* antipolar Pbca Hf0.5Zr0.5O2 (100) slab in vacuum (6 cation layers), 10.0 x 5.2 x 5.1 Å reference cell for hkl, interleaved Hf and Zr planes, top and bottom surfaces each with 1 NH3 adsorbed per 27 Å² cell: HSE06 on r2SCAN+rVV10 geometries (remark: not checked against measurements; sensitive to the arrangement of H) absolute vacuum-level difference between the two surfaces 0.03 eV